Calculations on an F atom (bonded to B, and to W of the surface; one of 3 alike) of intact adsorbed BF3 on bare W(110) surface (coverage 0.88 per nm²) with r2SCAN+rVV10 yield a fluorine–boron bond length of 1.41 Å, a distance from adsorbate F to the bonded surface W atom of 2.32 Å and a vertical offset Δz from the highest non-H atom of the pre-adsorption surface of 2.3 Å.
With r2SCAN+rVV10, we obtain for an F atom (bonded to B, and to Zr of the surface; accepting an H bond from O; one of 2 alike) of intact adsorbed BF3 on hydroxylated m-ZrO₂(1̄11) at a bridging OH coverage of 4.5 nm⁻² (coverage 0.75 per nm²) (remark: a bond of the surface opens) a fluorine–boron bond length of 1.45 Å, a distance from adsorbate F to the bonded surface Zr atom of 2.47 Å, an acceptor···H separation in the H bond accepted from O–H of 2.13 Å and a vertical offset Δz from the highest non-H atom of the pre-adsorption surface of 0.5 Å.